Simulation summary

Within DFT (r2SCAN), NiPd$_{6}$Au$_{5}$ (Immm, orthorhombic) is found to have a d$_{NN}$(Pd–Au) of 2.73 Å and a d$_{NN}$(Ni–Pd) of 2.74 Å.